DFT results

When an O atom (bonded to 3 In at 2.07 to 2.14 Å) in amorphous In2O3 (defect-free quenched configuration #3) is calculated with HSE06 on r2SCAN geometries (remark: such values missed their lab check; a learned potential made the glass), the ¹⁷O NMR quadrupolar coupling parameter C_Q is 1.48 MHz. When Li adatom on free-standing 1L 1H-WS2 with a V_W + 3V_S defect complex of adjacent sites, cut from the upper face is calculated with HSE06+rVV10 on r2SCAN+rVV10 geometries (remark: not checked against measurements; leaving the opening costs more), the through-layer migration barrier for an atom landing on the upper face, relative to its landing site is 0.30 eV and the penetration barrier from below, relative to the landing site is 0.34 eV. We ran r2SCAN+rVV10 on TiCl4 adsorbed on the bare (0001) facet of Ru (adsorbed as the whole molecule, 0.99 per square nanometre) and found that its total Bader charge summed over the adsorbate atoms, net of nuclear charge is -0.73 e and its work function change upon adsorption is -0.30 eV. We ran RPBE + defect scattering theory on Se(Rh) in Rh [Fm-3m] and found that its dilute-limit defect resistivity per at.% is 4.35 μΩ cm per at.%. We ran PBEsol on the jump of one solute Re atom into a neighboring Au vacancy in Au [Fm-3m] (2.92 Å jump with fractional vector 0, 0.5, 0.5) (remark: not checked against measurements; sensitive to the k-points; not relaxed in its magnetic state; may depend on the cell's size) and found that its forward hop barrier is 1.45 eV. When the etch step HF(g) → F (on 1 Ti) + H (on 1 O) (HF splitting its H-F bond, starting over Ti and O) on hydroxylated (001) surface of anatase TiO2 with 4.7 terminal OH per nm² (surface unit cell of 1.28 nm²) is calculated with HSE06-D3(BJ)//r2SCAN+rVV10 (remark: not checked against measurements), the Ea from the adsorbed state is 0.19 eV, the ETS − E_separated reactants is -0.12 eV and the backward reaction barrier is 0.35 eV. We ran RPBE on r2SCAN geometries on the recoil ejection of Si from the surface of clean Si(100)-p(2×2) with buckled dimers (kick 50° from the outward normal at a random open azimuth to the Si atom, which has 3 Si-Si bonds to the surface and is outermost, 1.18 nm² cell at 0 K) (remark: the same calculation in r2SCAN missed its lab check on differences between elements' cohesive energies) and found that its energy to remove a neutral Si atom to infinity without relaxation is 5.76 eV. We ran rev-vdW-DF2 on SiHBr3* → SiHBr2* + Br* on Si-terminated TiSi(210) (b < c < a) (remark: not checked against measurements) and found that its reaction energy for separately adsorbed reactants and products is -0.68 eV. We ran r2SCAN+rVV10 on rescaled rev-vdW-DF2 geometries on substitutional Si on the Ta site 0.9 Å below the N-terminated ε-TaN(10-11) surface (remark: the same calculation in rev-vdW-DF2 missed its lab check on pure metals) and found that its substitution energy of Si for Ta relative to bulk Si and bulk Ta is 1.86 eV and its energy of segregation from the corresponding site 3.3 Å deep to this site (negative if favorable) is -0.97 eV. We ran LAK on r2SCAN geometries on an O atom (bonded to 3 In and 1 Ga; to 2 In and 1 Ga without the defect; 3.67 Å from the defect) at interstitial H (charge -1; as H on metal; nearest metals Zn at 1.7 Å, Ga at 1.7 Å, Zn at 2.3 Å, Zn at 2.7 Å and Ga at 3.1 Å) in amorphous oxide with a metal composition of In:Ga:Zn = 4:1:1 (remark: such values missed their lab check; a learned potential made the glass; usually not the lowest form at this charge; the sign means little, as η is near 1) and found that its ¹⁷O NMR quadrupolar coupling parameter C_Q is -2.92 MHz. We ran scalar-relativistic ωB97M-V on the niobium–lanthanum neutral-atom pair in isolation (lowest-energy state found, zero impact parameter, as a function of c.m. collision energy) (remark: not checked against measurements) and found that its turning-point distance for a collision energy of 1 eV is 1.864 Å, its turning-point distance for a collision energy of 3 eV is 1.801 Å, its turning-point distance for a collision energy of 10 eV is 1.664 Å, its turning-point distance for a collision energy of 30 eV is 1.478 Å, its turning-point distance for a collision energy of 100 eV is 1.222 Å and its turning-point distance for a collision energy of 300 eV is 0.967 Å. We ran LDA on Bi-substituted polar orthorhombic Hf0.5Zr0.5O2 with Bi on 18.8% of cation sites and 4.69% of the O sites vacant to compensate it (unstressed, disorder represented by a single Hf13Zr13Bi6O61 quasirandom cell) (remark: not checked against measurements; the polar phase is strongly distorted) and found that its mean electronic dielectric constant is 5.66. We ran CCSD(T)//PBE0-D3(BJ) on the gas-phase reaction InMe3(PH3) → InMe3 + PH3 and found that its bond dissociation energy at 298 K (as an enthalpy) is 29.2 kJ mol⁻¹. When the intermediate in the aqueous cleavage of the Sb-O bond of Sb(OH)2-OSb(OH)2 (a cluster model of the native oxide of a III-V compound of Sb) by H2O2 (keeping its O-O bond) (3 further explicit waters, etchant at 1 mol/L, associative path; at this point: adduct) is calculated with ωB97M-V/SMD//B3LYP-D4, the Wiberg bond order (WBO) of the antimony–oxygen bond to the leaving group is 0.26, the central Sb atomic charge (IAO) is 1.59 e and the leaving-oxygen IAO charge is -0.88 e. We ran RPBE-D3//r2SCAN+rVV10 on H2 adsorbed on OH-terminated amorphous Al2O3 (7.2 OH nm⁻²) (adsorbed as the whole molecule, 0.90 per square nanometre) (remark: not checked against measurements; one small patch, and a learned potential made the glass; the surface is metastable, as it has a lower form) and found that its ΔE_ads (negative means binding) is -0.13 eV. We ran RPBE + transition-state theory with a kT/h prefactor on an O vacancy near the interface of HfO2/SiO2 on Si(001) (2.6 Å into the amorphous SiO2 from interface 1, the upper (001) face of Si against SiO2, total charge 0, reaction: among the atoms of Si-Si + HF, a step that breaks F-H and forms Hf-O, O-Hf, Si-H and Si-F) (remark: one path at one site in one model; a more direct path may be much lower; not checked against measurements) and found that its log10(k_reverse [s⁻¹]) at 125 °C, incl. ZPE is -38.4 and its log10(k_reverse [s⁻¹]) at 400 °C, incl. ZPE is -17.2. We ran optB88-vdW//r2SCAN+rVV10 on the reaction InMe3 → InMe2* + Me* (InMe3 = trimethylindium) at a full inhibitor layer of (dimethylamino)trimethylsilane (bound by SiMe3(NMe2) → SiC5H14N* + ½ H2; 2.0 per nm²) on clean Mo(110) surface (1.54 nm² surface unit cell) (remark: not checked against measurements; other bonds change too; the inhibitors move aside, over an unknown barrier) and found that its ΔEr for forming the adsorbed products from the non-interacting reactants is -1.80 eV. When Mo(i) in ZnO is calculated with G0W0@r2SCAN + r2SCAN relaxation energies (remark: a lower state may be missing; the guest may have taken a host atom's site; less sure for a partly filled d or f shell; an unsure finite-size correction; the host's gap may be too narrow; not converged with the cell's size; not checked against measurements), the (6+/5+) level relative to the valence band maximum is 0.57 eV. When an In atom (with a share of the trapped electrons; neighbours O at 2.09, 2.15 and 2.18 Å; nearest metal Zn at 2.79 Å; 1.62 Å from the defect) at an O vacancy (charge 0; the missing O was bonded to 1 In, 1 Ga and 1 Zn; nearest metals In at 1.6 Å, Ga at 1.7 Å, Zn at 1.8 Å, In at 3.7 Å and Zn at 4.0 Å) in low-density amorphous InGaZnO4 (4.75 g/cm³) is calculated with r2SCAN (remark: a learned potential made the glass), the defect-induced increase in the s-electron population of the atom's sphere is 0.13. We ran harmonic transition-state theory on r2SCAN+rVV10//rev-vdW-DF2 on CHCH(CH)O* + O* → CHCH(C)O* + OH* on Ir(211) (remark: the same calculation in rev-vdW-DF2 missed its lab check on barriers) and found that its lg(kf/s⁻¹) at 200 °C, site-normalised, unit coverages is -3.7, its lg(kf/s⁻¹) at 300 °C, site-normalised, unit coverages is -0.8, its lg(kf/s⁻¹) at 400 °C, site-normalised, unit coverages is 1.3 and its log10 of the backward rate constant in site⁻¹ s⁻¹ at 300 °C and unit coverages is 0.2. When As-doped 3C-SiC (F-43m, 4.5×10²⁰ cm⁻³, 0.926% of Si sites substituted) (periodic charge-neutral doping, pristine r2SCAN lattice constants, SOC not included) is calculated with r2SCAN (remark: the same calculation in HSE06 missed its lab check), the EF − E_VBM is 2.013 eV, the m*e,opt is 0.328 m₀ and the bare plasma energy is 1.37 eV. When a free-standing (111) film of 2 cation layers cut from polar orthorhombic (Pca21) HfO2 (polar axis c, bare) is calculated with PBEsol on r2SCAN+rVV10 geometries (remark: not checked against measurements; includes the effect of the field from its faces' net charge), the slab energy in excess of the bulk crystal divided by the total area of both surfaces is 1.284 J m-2 and the total energy relative to the bulk m-phase (P21/c) is 959.7 meV per cation. We ran CCSD(T)//ωB97X-D3(BJ) on the gas-phase DEA channel MoF4(NH2) + e⁻ → MoF4⁻ + NH2 (remark: not checked against measurements; some of this molecule's thresholds have a large triples correction) and found that its thermodynamic threshold energy at 0 K is 0.53 eV. When Ta(C) in 4H-SiC [P6_3mc] (site 2a, first shell 4 × Si at 1.89 Å on average, in the dopant's best-case growth limit, with Ta at -0.98 eV and C at -0.39 eV versus their elemental reference phases) is calculated with r2SCAN with HSE06 band edges (remark: not converged with the cell's size; not checked against measurements), the defect formation energy ΔHD,q (q = +2, EF = EV) is 6.41 eV, the defect formation energy ΔHD,q (q = +1, EF = EV) is 7.77 eV, the defect formation energy ΔHD,q (q = -1, EF = EV) is 13.18 eV and the formation energy with the Fermi level at midgap is 9.34 eV.